Computed values

- ordered NbAl0.5Ga0.5 (P2/c): OFR2 density of electronic states g(E) within roughly 0.4 eV on either side of the Fermi level 0.365 states/eV per atom
- intermetallic MnCoSn2 (P6/mmm), ++− spin pattern: DFT (PBEsol) highest spin moment of any atom 2.126 Bohr magnetons, density of electronic states g(E) within roughly 0.4 eV on either side of the Fermi level 0.941 states/eV per atom, DOS spin polarization near E_F -5.23 %
- barium scandium nitride Ba7Sc3N2 (I4/mmm): PET-MAD-S 1.6 (machine-learned potential) c44 4.95 GPa, Poisson's ratio from the Hill-averaged bulk and shear moduli 0.374
- BaSnTi2O6 (Cm): DFT (PBEsol) (remark: doubtful: it relaxed to a cell whose proportions differ from the given one's by over 8%) mean atomic volume 13 A^3/atom
- TlRuCrO6 (P-31c): DFT (PBEsol) (remark: doubtful: the cell isn't fully relaxed) mean atomic volume 12 A^3/atom
- TaNb3As2N2 (Cm): PET-OMat-S (machine-learned potential) mean atomic volume 14 A^3/atom
- MoWSb3 (Cm), at 2 GPa: DFT (PBEsol) mean atomic volume 20 A^3/atom
- intermetallic Fe2CoPt3 (Cmmm): PET-OMat-S (machine-learned potential) (remark: without LO-TO splitting) ω_max(Γ) 249 cm⁻¹
- barium lanthanum tantalum oxide Ba2LaTaO6 (R-3), -0.5% (11-20) biaxial strain: HSE06 hybrid DFT mean atomic volume 16 A^3/atom
- intermetallic Fe2Al (P-3m1): PET-OMat-S (machine-learned potential) K_0 132 GPa
- HgZnSSe (P2/m): HSE06 hybrid DFT computed bandgap energy 0.0 eV
- hafnium molybdenum tungsten nitride HfMoWN3 (Imm2), under 5 GPa: HSEsol computed bandgap energy 0.0 eV
- S (P21/c), -3.6% uniaxial strain along [001]: r2SCAN+D3(BJ) effective mass of electrons 0.80 m_0
- intermetallic Rb2K2CdBi2 (R-3m), ε_biax = +2% in the (10-10) plane, all other strains zero: DFT (PBEsol) strain-induced change in total energy 2.857 meV per atom, average in-plane normal stress (+ tensile, − compressive) 0.517 GPa
- intermetallic Pt8Cu (I4/mmm): BLYP density of electronic states g(E) within roughly 0.2 eV on either side of the Fermi level 1.465 states/eV per atom
- AlAsSSe3 (P1), cell parameters taken from AlPSSe3: HISS+SOC computed E_g^dir 2.567 eV
- Au2AlGaSe4 (I-4): HLE17 effective mass of electrons 0.08 m_0
- tin hafnium bromide SnHfBr6 (C2/m): r2SCAN+D3(BJ) formation enthalpy -1.5 eV per atom
- titanium nickel silicide TiNiSi3 (Cmmm): HSE06 hybrid DFT mean atomic volume 14 A^3/atom
- intermetallic AlCo2 (Fd-3m): r2SCAN meta-GGA net spin moment 1.1 μ_B/atom
- ruthenium hafnium germanide Ru6HfGe4 (P-6m2): HSE06 hybrid DFT mean atomic volume 15 A^3/atom
- barium iron fluoride Ba2FeF6 (I4/mmm), moments aligned ferromagnetically: HSE06 hybrid DFT computed bandgap energy 3.8 eV
- chromium molybdenum vanadium nitride Cr2MoVN4 (P3m1), 4% unlike-species pairs, P3m1 ordering: WC (remark: doubtful: it includes the strain energy of another functional's geometry) energy relative to the P-6m2 ordering with 18% unlike pairs 9.404 meV per atom
- ordered Rb0.5K0.5P3 (I422): MACE-MPA-0 (machine-learned potential) mean atomic volume 31 A^3/atom